vdW-DF3-opt2 run on triclinic ScYS₄ (space group P1̄) (remark: doubtful: it includes the strain energy of another functional's geometry) finished: energy of mixing from YS2 and ScS2 in the C2/m structure = 13.28 meV/atom